Computed values

compound	symmetry	case	theory	remark	result
3C-SiC	F-43m, #216	Mo-for-Si substitution (Mo_Si), net spin 0 μB at charge +2 and 1 μB at charge +1	DD-r2SCAN	such values missed their lab check	ΔE_rel at q = +2, initial geometry q = +1 0.33 eV; Huang–Rhys factor on the q = +2 potential energy surface, starting from the q = +1 structure 3.9; 1D effective phonon energy ħΩ, charge +2, +2/+1 CCD 79 meV; ΔE_rel at q = +1, initial geometry q = +2 0.34 eV; Huang–Rhys factor on the q = +1 potential energy surface, starting from the q = +2 structure 3.9; 1D effective phonon energy ħΩ, charge +1, +2/+1 CCD 79 meV
α-quartz SiO₂	P3₂21, #154	Zr–Li complex (Zr_Si–Liᵢ), net spin 0 μB at charge +1 and 1 μB at charge 0	DD-r2SCAN	such values missed their lab check	ΔE_rel at q = +1, initial geometry q = 0 1.36 eV; Huang–Rhys factor on the q = +1 potential energy surface, starting from the q = 0 structure 38; 1D effective phonon energy ħΩ, charge +1, +1/0 CCD 29 meV; ΔE_rel at q = 0, initial geometry q = +1 1.40 eV; Huang–Rhys factor on the q = 0 potential energy surface, starting from the q = +1 structure 38; 1D effective phonon energy ħΩ, charge 0, +1/0 CCD 31 meV